An Al atom (bonded to 3 Cl, and to 2 N and Ga of the surface) of intact adsorbed AlCl3 on bare GaN(10-10) (coverage 1.01 per nm²) was studied in r²SCAN ΔSCF on r²SCAN+rVV10 geometries (remark: its lab check passed, but had no case like this; its calibration, in a metal, may not carry over; at best metastable, as a reacted form is lower), where its core-level Al 2p3/2 binding energy (from the vacuum level of the adsorbate-free surface, calibrated to one measured line) equals 80.10 eV.

Within r²SCAN ΔSCF on r²SCAN+rVV10 geometries, a surface Al atom (bonded to 9 Al, and to O of the adsorbate; 0.2 Å above the adsorbate-free surface's top heavy atom; one of 2 alike) beside intact adsorbed hexafluoroacetylacetone (enol) on adsorbate-free Al(111) (coverage 0.91 per nm²) (remark: its lab check passed, but had no case like this) is found to have a core-level Al 2p3/2 binding energy (from the Fermi level, calibrated to one measured line) of 72.96 eV, a core-level Al 2p3/2 binding-energy shift (relative to the substrate's own line) of 0.31 eV, an initial-state part of the Al 2p3/2 shift (relative to the substrate's own line) of 0.15 eV and a final-state (screening) part of the Al 2p3/2 shift (relative to the substrate's own line) of 0.16 eV.

An Al atom (in CH3AlCl; bonded to C and Cl, and to 2 O of the surface) of the adsorbed product of the step O-H* + AlMe2Cl → O-AlMeCl* + CH4 on hydroxylated hexagonal La2O3(0001), with 10.0 OH per nm² (coverage 0.83 per nm²) was studied in PBEsol ΔSCF on r²SCAN+rVV10 geometries (remark: its lab check passed, but had no case like this; one of several forms of this termination; the surface is metastable, as it has a lower form; its calibration, in a metal, may not carry over; the product may have lower forms; a little less sure, as it converged slowly), where its core-level Al 2p3/2 binding energy (from the vacuum level of the adsorbate-free surface, calibrated to one measured line) equals 77.04 eV.

A surface Al atom (bonded to 3 O, and to Cl of the adsorbate; 0.4 Å above the adsorbate-free surface's top heavy atom; one of 2 alike) beside intact adsorbed AlMeCl2 on clean α-Al2O3(0001) slab (coverage 0.73 per nm²) was studied in r²SCAN ΔSCF on r²SCAN+rVV10 geometries (remark: its lab check passed, but had no case like this; its calibration, in a metal, may not carry over), where its core-level Al 2p3/2 binding energy (from the vacuum level of the adsorbate-free surface, calibrated to one measured line) equals 79.09 eV.